Formula & Symmetry & Case & Theory & Remark & Result \\
\hline
gas-phase metathesis reaction Mo(N(CH$_3$)$_2$)4 + AlH$_3$ ⟶ MoH(N(CH$_3$)$_2$)3 + AlH$_2$(N(CH$_3$)$_2$) & - & - & collision theory for hard spheres 5 Å across & not checked against measurements; no saddle was found, and the real rate may be far lower; needs a change of spin, so may be far slower; another path, which needs no crossing of spins, may set the rate; the pair may be trapped as a complex & log10 of an upper bound on the rate constant in cm³ molecule⁻¹ s⁻¹ (100 °C, triplet path, high-pressure limit) -9.4; log10 of an upper bound on the rate constant in cm³ molecule⁻¹ s⁻¹ (200 °C, triplet path, high-pressure limit) -9.3; log10 of an upper bound on the rate constant in cm³ molecule⁻¹ s⁻¹ (300 °C, triplet path, high-pressure limit) -9.3; log10 of an upper bound on the rate constant in cm³ molecule⁻¹ s⁻¹ (400 °C, triplet path, high-pressure limit) -9.2 \\
monoclinic ZrO2 & P21/c & Sc on Zr's site next to Y on Zr's site, charge -1, spin 1/2, about C1 symmetry, nucleus: Sc with 7 O at 2.08 to 2.28 Å, part of the defect, 2.15 Å from the atom with the most spin & PBEsol on HSE06 geometries & transition-metal guests' couplings missed their lab check; this charge is never the stable one & isotropic ⁴⁵Sc hyperfine coupling a -9.62 MHz; axial ⁴⁵Sc hyperfine coupling b (A∥ = a + 2b) 0.20 MHz \\
the aqueous cleavage of the Si-O bond of Si(OH)3-OCH3 (a cluster model of deposited SiO2) by water (helped by H3PO4) & - & 3 further explicit waters, etchant at 1 mol/L, associative path & LC-ωPBE-D3(BJ)/SMD//B3LYP-D4 & this method missed its lab check; the change with temperature is unreliable & log10 of the Eyring rate per bond in s⁻¹ (80 °C, 1 mol/L of etchant) 0.8; log10 of the Eyring rate per bond in s⁻¹ (160 °C, 1 mol/L of etchant) 0.9 \\
*HCOOH → *COOH + *H on C$_2$H$_5$*-precovered Ru(0001), 4.9 C$_2$H$_5$* nm⁻² & - & supercell area of 1.02 nm² & r2SCAN+rVV10//rev-vdW-DF2 & the same calculation in rev-vdW-DF2 missed its lab check on clean surfaces' barriers; the layer has a lower arrangement that the search missed; the search may have missed a lower arrangement of the layer; the barrier may be far too high, as the top wasn't joined to the reactant; any barrier to entering the layer is left out; no saddle, as the path falls straight to the products & energy of the proposed path's top relative to the gas-phase reactant -0.73 eV \\